Simulation summary

Crystal; Space group; Theory; Enthalpy of formation [eV atom⁻¹]
Ga3AlN3P; P3m1; optB86b-vdW; -0.5
BaMgPt2Si; I-4m2; PET-MAD-S 1.6 (machine-learned potential); -0.9
InGa3BAs5; R3m; HSE06; -0.2
Mg4SSe3; R3m; LDA; -1.3